Calculated properties

With HISS, we obtain for Cl_O in a-Ga$_{2}$O$_{3}$ (on a threefold O site with Ga neighbors at 1.86, 1.86 and 1.91 Å in the pristine host, Fermi energy at the conduction band edge, with respect to ½Cl$_{2}$ and ½O$_{2}$) (remark: a learned potential made the glass; not checked against measurements; one site in one model) a formation energy (charge +1) of 4.38 eV. Calculations on CH3NC(CH3)NCH adsorbed on Ir(111) with RPBE//rev-vdW-DF2 (remark: the same calculation in rev-vdW-DF2 missed its lab check) yield a formation energy (against CH4(g), NH3(g) and H2(g)) of 5.70 eV. Calculations on Cp adsorbed on Co/Si-terminated CoSi2(110) with r2SCAN+rVV10//rev-vdW-DF2 (remark: the same calculation in rev-vdW-DF2 missed its lab check) yield a formation energy (against CH4(g) and H2(g)) of 5.46 eV. Calculations on O_i defect in amorphous In-Ga-Zn oxide, cation ratio In:Ga:Zn = 2:1:1 (at a site where it rests at charge 0 as a peroxide ion, with O bonded to Ga at 1.87 Å, In at 2.22 Å, and O bonded to Zn at 2.12 Å, In at 2.13 Å, In at 2.50 Å, Fermi level at the conduction band minimum, against ½O2) with DD-PBE0 (remark: a learned potential made the glass; not checked against measurements, and a related check on crystals missed; a single hole may be bound too weakly; one site in one model; includes a lasting rearrangement of the glass) yield a formation energy (charge -1) of 0.23 eV. Calculations on Al(acetylacetonato)(CH$_{3}$) on a (0001)-oriented Ru substrate (acac: acetylacetonate) with optB88-vdW//rev-vdW-DF2 (remark: the same calculation in rev-vdW-DF2 missed its lab check) yield a formation energy (against Al(s), CH4(g), H2O(g) and H2(g)) of 1.40 eV. Calculations on AlH(CH3)2Br adsorbed on Al/Sc-terminated Al3Sc(111) with r2SCAN+rVV10//rev-vdW-DF2 (remark: the same calculation in rev-vdW-DF2 missed its lab check; some starts fell apart, so it may be short-lived) yield a formation energy (against Al(s), HBr(g), CH4(g) and H2(g)) of -1.54 eV. With HSE06 (relaxed in HSE06), we obtain for Cl interstitial in an amorphous In-Ga mixed oxide (In:Ga = 2:1 by moles of metal) (at a site hosting a chloride anion at q = -1, Cl coordinated to two In (2.51 Å, 2.53 Å), E$_{F}$ = E$_{C}$, ½Cl$_{2}$ reference) (remark: a learned potential made the glass; not checked against measurements; one site in one model) a formation energy (charge -1) of 0.13 eV. Calculations on the Si-terminated C49-TiSi$_{2}$(021) slab (cell edges a < c < b) with adsorbed SiBr$_{2}$I with RPBE//rev-vdW-DF2 (remark: the same calculation in rev-vdW-DF2 missed its lab check; the surface itself rearranges; a bond is so stretched that an adsorbate may be little more than its pieces; some starts fell apart, so it may be short-lived) yield a formation energy (against HBr(g), SiH4(g), HI(g) and H2(g)) of -1.75 eV. Calculations on interstitial H near the interface in model 2 of a-SiO$_{2}$ on a-InGaZnO$_{4}$ (1.5 Å into the amorphous SiO2 from interface 1, bonded to 1 O at charge +1, bonded to 1 O at charge -1, Fermi level at the VBM of amorphous InGaZnO4, against H2 molecules) with r2SCAN (remark: one site in one model; its depth differs with its charge; not checked against measurements) yield a formation energy (charge +1) of -2.31 eV. With r2SCAN+rVV10//rev-vdW-DF2, we obtain for SiFI₂(ads) on NbSi₂(101̄2) with Si termination (remark: the same calculation in rev-vdW-DF2 missed its lab check; some starts fell apart, so it may be short-lived) a formation energy (against HF(g), SiH4(g), HI(g) and H2(g)) of -3.91 eV. Calculations on Al(iPr-amd) adsorbed on Al/Ni-terminated NiAl(110) (iPr-amd: N,N'-diisopropylacetamidinate) with rev-vdW-DF2 (remark: this method missed its lab check) yield a formation energy (against Al(s), CH4(g), NH3(g) and H2(g)) of 4.28 eV. Calculations on an O vacancy near the interface of amorphous Al$_{2}$O$_{3}$ on bixbyite In$_{2}$O$_{3}$(001) (4.7 Å into the bixbyite In2O3 from interface 1, at a site bonded to 4 In, Fermi level at the VBM of bixbyite In2O3, against O2 molecules) with r2SCAN (remark: one site in one model; not checked against measurements) yield a formation energy (charge +2) of 0.55 eV, a formation energy (charge +1) of 2.29 eV and a formation energy (charge 0) of 4.22 eV. Calculations on an O vacancy near the interface of orthorhombic Hf0.5Zr0.5O2(100) on amorphous SiO2 (5.7 Å into the amorphous SiO2 from interface 1, at a site bonded to 2 Si, Fermi level at the VBM of orthorhombic Hf0.5Zr0.5O2, against O2 molecules) with HISS (remark: one site in one model; includes a wider rearrangement of the stack; not converged with the cell's size; not checked against measurements) yield a formation energy (charge +2) of -1.81 eV and a formation energy (charge +1) of 2.16 eV. With rev-vdW-DF2, we obtain for Al(CH$_{3}$CH(CH$_{2}$)CH$_{3}$)3F* on Al-terminated RuAl(100) (remark: this method missed its lab check) a formation energy (against Al(s), CH4(g), HF(g) and H2(g)) of 3.73 eV. With HSE06 (relaxed in HSE06), we obtain for F_O in a-InGaZnO$_{4}$ (on a threefold O site with In neighbors at 2.05, 2.06 and 2.12 Å in the pristine host, Fermi energy at the conduction band edge, with respect to ½F$_{2}$ and ½O$_{2}$) (remark: a learned potential made the glass; not checked against measurements; one site in one model; includes a lasting rearrangement of the glass) a formation energy (charge -1) of 1.54 eV. Calculations on CHNH$_{2}$ adsorbed on the Mo/N-terminated (001) surface of β-Mo$_{2}$N with optB88-vdW//rev-vdW-DF2 (remark: the same calculation in rev-vdW-DF2 missed its lab check) yield a formation energy (against CH4(g), NH3(g) and H2(g)) of 0.50 eV. Calculations on Ti(N(CH3)2)2 adsorbed on Si/Ti-terminated Ti5Si3(0001) with rev-vdW-DF2 (remark: this method missed its lab check; the program warned about an electronic state) yield a formation energy (against Ti(s), CH4(g), NH3(g) and H2(g)) of 0.47 eV. Calculations on AlH$_{2}$(N(CH$_{3}$)$_{3}$) adsorbed at the Al/Ir-terminated (110) face of IrAl with RPBE//rev-vdW-DF2 (remark: the same calculation in rev-vdW-DF2 missed its lab check; a bond is so stretched that an adsorbate may be little more than its pieces; some starts fell apart, so it may be short-lived) yield a formation energy (against Al(s), CH4(g), NH3(g) and H2(g)) of 0.98 eV. With optB88-vdW//rev-vdW-DF2, we obtain for CHCHCHC(CH)CHC on I-precovered Rh(111) (3.0 I/nm²) (surface cell area 1.01 nm²) (remark: the same calculation in rev-vdW-DF2 missed its lab check on clean surfaces) a formation energy (against CH4(g) and H2(g)) of 7.59 eV and a change in adsorption energy from the clean surface (positive if weaker) of 0.71 eV. Calculations on Cl interstitial in an amorphous In-Zn mixed oxide (In:Zn = 1:5 by moles of metal) (at a site where it rests at charge -1 as a chloride ion, with Cl bonded to Zn at 2.44 Å, Zn at 2.59 Å, In at 2.72 Å, Zn at 2.78 Å, Fermi level at the conduction band minimum, against ½Cl2) with HISS (remark: a learned potential made the glass; not checked against measurements; one site in one model) yield a formation energy (charge -1) of -0.61 eV. With HSE06 (relaxed in HSE06), we obtain for F on O's site in amorphous In-Ga-Zn oxide (In:Ga:Zn = 2:1:2) (at an O site originally bonded to Zn at 1.97 Å, In at 2.04 Å, In at 2.09 Å, Fermi level at the conduction band minimum, against ½F2 and ½O2) (remark: a learned potential made the glass; not checked against measurements; one site in one model) a formation energy (charge +1) of -1.40 eV and a formation energy (charge -1) of 1.45 eV. Calculations on c-CCHCH(O)CHCH/Mo(321) with optB88-vdW//rev-vdW-DF2 (remark: the same calculation in rev-vdW-DF2 missed its lab check) yield a formation energy (against H2O(g), CH4(g) and H2(g)) of 3.88 eV. Calculations on one Cl atom replacing one O atom in amorphous In-Ga-Zn oxide (In:Ga:Zn atomic ratio 1:3:6) (threefold O site in the pristine host with Ga at 1.82 Å and Zn at 1.87 and 1.94 Å, E$_{F}$ = E$_{C}$, ½Cl$_{2}$ and ½O$_{2}$ as references) with r2SCAN (remark: a learned potential made the glass; not checked against measurements; one site in one model) yield a formation energy (charge +1) of 1.82 eV. Calculations on O_i defect in amorphous In-Ga-Zn oxide, cation ratio In:Ga:Zn = 1:3:2 (ε$_{F}$ at the CBM, chemical potential from ½O$_{2}$, site with a peroxo group for q = 0, binding Ga (1.92 Å) and Zn (2.12 Å) through one O, Ga (1.89 Å) and Zn (2.00 Å) through the other) with HISS (remark: a learned potential made the glass; not checked against measurements, and a related check on crystals missed; one site in one model) yield a formation energy (charge 0) of 0.86 eV and a formation energy (charge -2) of -2.09 eV.